Compound  Symmetry  Case  lab value  Theory  Remark  CBM effective mass [m_0]
ordered Hf0.25Zr0.75Se2  #121  -  -  GGA-PBE  -  0.21
LaYH6O6  P-6  +2.4% biaxial strain in the (0001) plane, other dimensions held  -  GGA-PBEsol  -  0.55
BiPSe4  #63  -  -  LAK  -  0.77
ordered SnS0.75Se1.25  #8  +2% (100) biaxial strain, out-of-plane dimension fixed  -  PBE+D3(BJ)  doubtful  0.32
TiSiC2  #160  -  -  GGA-PBEsol  doubtful  0.80
Sc2GeSb2Se7  #164  -  -  LDA  -  0.26
LiAlTi2O6  #25  at a pressure of 6 GPa  -  GGA-PBE  doubtful  4.10
LaBiIn2O6  P-3m1  -2.4% biaxial strain in the (0001) plane  -  PBE+D3  -  0.49
alpha-quartz SiO2  #152  -  SiO2 (amorphous): electron mass = 0.5 m_e (film, tunnelling effective mass, thermally grown thin oxide, Fowler-Nordheim tunnelling)  r²SCAN  -  0.50
Al3As2Sb  #119  -  -  GGA-PBE  doubtful  0.14
PbCaHf2O6  Pmm2  -  -  GGA-PBEsol  -  0.69
ordered PbZr0.5Ti0.5S3  #38  -  -  rSCAN  -  0.50
ordered Sc0.6In0.4N  #12  under uniaxial strain of +1% in the [001] direction, other dimensions fixed  -  GGA-PBEsol  doubtful: the differences between the cells may be largely numerical noise or rounding  0.50
CsSb4F13  #82  -  -  r²SCAN  -  1.89
Ag6SiMoO8  #146  +2.25% (10-10) biaxial strain, out-of-plane dimension fixed  -  GGA-PBE  -  0.57
BaFCl  #129  in the unit cell of PbFCl  -  PW91  -  0.52
In4GaAs5  Imm2  on the lattice of In4GaP5  -  GGA-PBEsol  doubtful: the gap is so narrow that the bands may be inverted  0.02
ordered LiTa0.5Nb0.5S3  #146  -  -  GGA-PBE  -  0.55
ordered PbTi0.5Hf0.5O3  #123  -  -  mBJ  doubtful  1.01
LiCaP  #189  +2% isotropic strain within the (0001) plane  -  AM05  -  0.36
ordered Mg0.5Zn0.5S0.5Se0.5  #25  +2% [001] uniaxial strain  -  PBEsol+SOC  -  0.17
ordered K0.5Li0.5HS  #115  at a pressure of 12 GPa  -  r²SCAN  -  0.29
Y2NBr3  #72  at a pressure of 3 GPa  -  r²SCAN  -  1.05
Y3Sc2InN6  #156  -0.5% isotropic strain within the (0001) plane  -  GGA-PBE  -  0.31
Mg2TiGeO6  R3  on the lattice of Mg2SnGeO6  -  GGA-PBEsol  -  1.19
AgAsO2  #12  -  -  GGA-PBEsol  -  0.59
CsLaMoO5  #129  at a pressure of 6 GPa  -  GGA-PBE  -  5.19
PbSi3C4  #156  -  -  revTPSS  doubtful: the gap is so narrow that the bands may be inverted  0.33
ordered Na0.25Li0.75H  #47  -0.75% isotropic strain within the (100) plane  -  mBJ  -  0.54
KLaHf2O6  #38  -  -  r2SCAN+rVV10  doubtful  0.70
ordered W0.5Mo0.5S2  #187  -  -  GFN1-xTB (tight binding)  doubtful: it relaxed to a cell whose proportions differ from the given one's by over 8%  0.85
Cs2Cd2Cl3I3  P-4m2  -  -  GGA-PBE  -  0.15